slab model of the orthorhombic Pca21 HfO2 (111) surface (free-standing, 6 cation layers), polar axis c, with 1 × (OH⁻ added on the positive face and H⁺ added on the negative face), doped with 1 Ti for Hf per 45 Å² cell, dopants in the middle layers | LDA on r2SCAN+rVV10 geometries (remark: not checked against measurements) | E_sol vs. TiO2 (rutile, consumed) and HfO2 (monoclinic, released): 0.365 eV per Ti
unsupported 6-cation-layer ZrO2 (111) slab cleaved from the monoclinic P21/c phase, clean, 1 Ti-for-Zr substitution per surface cell of 49 Å², dopants in the second cation layer | r2SCAN+rVV10 (remark: not checked against measurements) | E_sol vs. TiO2 (rutile, consumed) and ZrO2 (monoclinic, released): 0.196 eV per Ti | ΔE_vac(doped) − ΔE_vac(undoped) with ΔE_vac taken as dopant-side face minus far face: 0.13 eV